Simulation summary

crystal; system; theory; remark; result
CH₃C(O)CC(CH₃)O* on mixed Ru/Si-terminated RuSi(110) (CsCl structure); -; r²SCAN+rVV10//rev-vdW-DF2; the same calculation in rev-vdW-DF2 missed its lab check; formation energy taking CH₄(g), H₂O(g) and H₂(g) as reference states 5.43 eV
single water molecule introduced into a-Ga₂O₃ (remaining whole or reacting to form two -OH groups); at a site beside a void where it rests at charge 0 as two hydroxyls, with O bonded to Ga at 1.90 Å, Ga at 1.92 Å, and O bonded to Ga at 1.87 Å, Ga at 2.25 Å, Fermi level at the conduction band minimum, against water vapour; HSE06 (relaxed in HSE06); "a learned potential made the glass; not checked against measurements, and a related check on crystals missed; without dispersion; one site in one model"; formation energy of the defect in the 0 charge state -1.09 eV
N(ads) on Ru(0001) with an existing CN coverage of 3.9 nm⁻²; A = 1.02 nm²; optB88-vdW//rev-vdW-DF2; the same calculation in rev-vdW-DF2 missed its lab check on clean surfaces; "ΔE_form (ref. NH₃(g) and H₂(g)) 0.05 eV; ΔE_ads relative to the clean surface (positive = weaker adsorption) 0.43 eV"
N₂ molecule at an interstitial site in amorphous InGaZnO with an In:Ga:Zn ratio of 4:1:1; site next to a void, relaxing at q = 0 to an N₂ molecule with no N–metal bonds, Fermi level at the CBM, referenced to gas-phase N₂; HSE06 (relaxed in HSE06); "a learned potential made the glass; not checked against measurements; without dispersion; one site in one model"; formation energy of the defect in the 0 charge state 1.46 eV